Calculated properties

1. Cu3In (I4/mmm), (100) surface, 3.8 Å film: hybrid DFT (HSE06) (remark: doubtful) D(E) averaged from about 0.2 eV below to about 0.2 eV above EF 0.283 states/eV per atom